We ran PBEsol on HSE06 geometries on the F_{O}–Mg_{Ga} center in beta-gallium oxide (charge +1, spin 1/2, on the O site with 3 Ga at a mean 1.91 Å and the Ga site with 6 O at a mean 2.00 Å, about C1 symmetry, nucleus: O with 2 Ga at 1.82 Å and 1 Mg at 1.96 Å, 2.84 Å from the atom with the most spin) and found that its a_iso(¹⁷O) is -5.41 MHz, its ¹⁷O anisotropic HFCC A_aniso (A∥ = A_iso + 2A_aniso) is -13.5 MHz, its ¹⁷O quadrupolar coupling constant C_Q is 4.38 MHz and its Voronoi atomic spin population ρ is 0.087 electrons.
We ran PBEsol on HSE06 geometries on the Al_{Ti}–Va_{O} center in antiferrodistortive strontium titanate (charge +2, spin 1/2, on the O site with 4 Sr and 2 Ti at a mean 2.49 Å, about C1 symmetry, nucleus: Sr with 11 O at 2.63 to 2.88 Å, 2.78 Å from the atom with the most spin, mean of 2 alike) (remark: some of the distortion may be the host's own) and found that its ⁸⁷Sr quadrupolar coupling constant C_Q is 14.4 MHz and its Voronoi atomic spin population ρ is 0.001 electrons.
We ran DFT (PBEsol) on Ni-site W at the (011) twin boundary in NiSi (MnP structure type) (one solute atom per 0.66 nm²) (remark: not checked against measurements) and found that its Rice-Wang embrittlement energy per solute atom, signed negative for embrittlers and positive for cohesion enhancers, solute at its lowest-energy site on either fracture surface is -0.07 eV.
When the (100) surface of Cu3Au [Pm-3m] (L12 structure, 18.7 Å slab, relaxed in the 1×1 cell, cut between atomic planes 1.87 Å apart, with Cu outermost on one side and Cu and Au on the other, on the side cut with Cu and Au outermost, for the Cu atom 0.11 Å below the outermost atom) is calculated with DFT (r2SCAN), the outward displacement from the ideal bulk position is -0.11 Å, the lateral displacement relative to the bulk-terminated position is 0.00 Å, the Bader charge is 0.21 e and the shortest Cu-Cu interatomic distance is 2.553 Å.
When the band of the antisymmetric N-C stretch of CH3 bonded to N (mixed with the rock of CH3 bonded to N; the higher in wavenumber of 2 such; one mode per cell) at the reacting site after the step SiMe3* → SiMe2* + Me* (earlier: SiMe3(NMe2) dissociates at its bond to NMe2) on bare Ir(111) surface (1.0 nm² cell) is calculated with r2SCAN+rVV10 (remark: the product may have lower forms), the average length of the stretching bonds is 1.469 Å, the Cartesian interatomic force constant along the bond is 17.7 eV/Å² and the proportion of the band due to the named motion is 55 %.
When the band of the antisymmetric N-H stretch of weakly hydrogen-bonded NH2 bonded to Si (one mode per cell) at the reacting site after the step N-H* + Si(nPr)(OMe)3 → N-Si(nPr)(OMe)2* + MeOH on β-Si3N4(0001) with 6.0 NH2 and 6.0 NH per nm² (1.5 nm² cell) is calculated with DFT (PBEsol) (remark: the product may have lower forms), the average length of the stretching bonds is 1.022 Å.
When the reaction Sn(OCH3)* + F* + CH3OH(g) → Sn(OCH3)2* + HF(g) at a top Sn atom (originally bonded to 5 O and 1 F) on fluorinated rutile SnO2(110), with 9.3 F per nm² (1.29 nm² cell) is calculated with rev-vdW-DF2//r2SCAN+rVV10 (remark: not checked against measurements; a state may be metastable; its electronic state is in doubt; sensitive to the slab's thickness), the reaction energy for uptake of the ligand is 1.58 eV.
When CH3O on the Al-terminated (10-11) surface of Ni2Al3 is calculated with optB88-vdW//rev-vdW-DF2 (remark: the same calculation in rev-vdW-DF2 missed its lab check), the reaction energy to form it from the gases CH4, H2O and H2 is -0.94 eV.